* titanium(III) oxybromide (Pmmn): r2SCAN+rVV10 (remark: doubtful: it includes the strain energy of another functional's geometry) ΔHf -2.50 eV/atom
* gallium(II) selenide, Si atom occupying a Ga lattice site (Si_Ga) in a sheet, in-plane biaxial strain ε = +2%, substitution fraction 1/18: r²SCAN (remark: doubtful) work function Φ 3.71 eV
* NbW4 (Fmmm), (010) surface, 4.5 Å film: GGA-PBE work function Φ 4.24 eV
* WVO4 (100) (Cmmm), film 10.0 angstroms in thickness: GGA-PBE mean NN distance 1.905 Å, slab thickness between the outermost nuclei 9.153 Å, separation of the closest pair of atoms 1.774 Å
* AlInBPAs2 (C2221): r²SCAN electron effective mass 0.16 m_0
* table salt: MS2 theoretical band gap 5.95 eV; vs measured: band gap 8.6 eV (NaCl structure)
* InGaSb2 (P3m1): PBEsol+D3 (remark: without LO-TO splitting) maximum zone-center phonon frequency (no LO-TO splitting) 215 1/cm
* GaAlP2 (11-20) (P3m1), film 7.8 angstroms in thickness: PBE+D3(BJ) ionization energy 5.72 eV
* BiSb3Te6, Ge atom occupying a Sb lattice site (Ge_Sb) (site 1 of 3) in a sheet, 1/6 substitution: GGA-PBEsol (remark: doubtful) work function Φ 5.00 eV
* Cd2SSe (R-3m): GGA-PBEsol theoretical band gap 0.00 eV
* RuCo2 (C2/m): LDA net magnetization 0.82 Bohr magnetons per atom
* In2GaTe3 (Immm), neutral Te vacancy defect (v_Te) (site 1 of 2), supercell of 30 atoms: GGA-PBE density of electronic states g(E) within roughly 0.4 eV on either side of the Fermi level 0.452 states/eV per atom
* lithium selenogallate (110) (I-42d), film 10.4 angstroms in thickness: HSE06@PBE ionization energy 6.64 eV
* TaVO5 (010) (P21/m), film 9.3 angstroms in thickness: r2SCAN+rVV10 (remark: doubtful: it includes the strain energy of another functional's geometry) E_surf 0.95 J/m2
* niobium(II) oxide, (110) film, approximately 8 Å thick, with Sb on the outermost Nb sites: r²SCAN density of electronic states g(E) within roughly 0.2 eV on either side of the Fermi level 0.310 states/eV per atom
* NiAs-type VP (P63/mmc), (10-10) surface, 8.0 Å film: GGA-PBE work function Φ 4.77 eV